Sc3As2S in Immm
functional: r2SCAN
bulk modulus B0: 95 GPa

Ba2ZnHfSe5 in Cmc2_1
functional: r²SCAN+rVV10
bulk modulus B0: 45 GPa

TiNi6Al6 in Immm
functional: r2SCAN
bulk modulus B0: 161 GPa

CsZr2(PO4)3 in R-3c
functional: r2SCAN
bulk modulus B0: 114 GPa